Simulation summary

Calculations on MgAlSi (Pnma) with r2SCAN yield an Al 3p PDOS at E_F (states/eV/Al atom) of 0.20 and a Si 3p PDOS at E_F (states/eV/Si atom) of 0.14. Calculations on Sr2RhAgN (P4/mmm) with r2SCAN yield a Sr 4d PDOS at E_F (states/eV/Sr atom) of 0.46, a Rh 4d PDOS at E_F (states/eV/Rh atom) of 0.44, an Ag 4d PDOS at E_F (states/eV/Ag atom) of 0.018 and a N 2p PDOS at E_F (states/eV/N atom) of 0.27. Calculations on Ti5MoPd4 (P4/mmm) with r2SCAN yield a Ti 3d PDOS at E_F (states/eV/Ti atom) of 1.22, a Mo 4d PDOS at E_F (states/eV/Mo atom) of 0.63 and a Pd 4d PDOS at E_F (states/eV/Pd atom) of 0.29. Calculations on Y6ScAl2 (C2/m) with r2SCAN yield an Y 4d PDOS at E_F (states/eV/Y atom) of 0.73, a Sc 3d PDOS at E_F (states/eV/Sc atom) of 0.81 and an Al 3p PDOS at E_F (states/eV/Al atom) of 0.34. Calculations on T2-phase Nb5GeB2 with r2SCAN yield a Nb 4d PDOS at E_F (states/eV/Nb atom) of 0.50, a Ge 4s PDOS at E_F (states/eV/Ge atom) of 0.012, a Ge 4p PDOS at E_F (states/eV/Ge atom) of 0.051 and a B 2p PDOS at E_F (states/eV/B atom) of 0.096. Calculations on BaPt5Sn3 (Cmcm) with r2SCAN yield a Ba 5d PDOS at E_F (states/eV/Ba atom) of 0.34, a Pt 5d PDOS at E_F (states/eV/Pt atom) of 0.26, a Sn 5s PDOS at E_F (states/eV/Sn atom) of 0.066 and a Sn 5p PDOS at E_F (states/eV/Sn atom) of 0.37. Calculations on MgHfPt2 (Cmcm) with r2SCAN yield a Hf 5d PDOS at E_F (states/eV/Hf atom) of 0.74 and a Pt 5d PDOS at E_F (states/eV/Pt atom) of 0.28. With r2SCAN, we obtain for Sc2TaB6 (P6/mmm) a Sc 3d PDOS at E_F (states/eV/Sc atom) of 0.35, a Ta 5d PDOS at E_F (states/eV/Ta atom) of 0.36 and a B 2p PDOS at E_F (states/eV/B atom) of 0.069. With r2SCAN, we obtain for SrAgAs (P-62m) a Sr 4d PDOS at E_F (states/eV/Sr atom) of 0.002, an Ag 4d PDOS at E_F (states/eV/Ag atom) of 0.002, an As 4s PDOS at E_F (states/eV/As atom) of 0.001 and an As 4p PDOS at E_F (states/eV/As atom) of 0.008. Calculations on Ti2Nb6Sn (C2/m) with r2SCAN yield a Ti 3d PDOS at E_F (states/eV/Ti atom) of 1.27, a Nb 4d PDOS at E_F (states/eV/Nb atom) of 0.91, a Sn 5s PDOS at E_F (states/eV/Sn atom) of 0.033 and a Sn 5p PDOS at E_F (states/eV/Sn atom) of 0.27. With r2SCAN, we obtain for Ca2Pt4CuAs3 (P-4m2) a Ca 3d PDOS at E_F (states/eV/Ca atom) of 0.26, a Pt 5d PDOS at E_F (states/eV/Pt atom) of 0.41, a Cu 3d PDOS at E_F (states/eV/Cu atom) of 0.14, an As 4s PDOS at E_F (states/eV/As atom) of 0.056 and an As 4p PDOS at E_F (states/eV/As atom) of 0.41. Calculations on Ag2SnBi (P4/mmm) with r2SCAN yield an Ag 4d PDOS at E_F (states/eV/Ag atom) of 0.053, a Sn 5s PDOS at E_F (states/eV/Sn atom) of 0.085, a Sn 5p PDOS at E_F (states/eV/Sn atom) of 0.46, a Bi 6s PDOS at E_F (states/eV/Bi atom) of 0.016 and a Bi 6p PDOS at E_F (states/eV/Bi atom) of 0.62.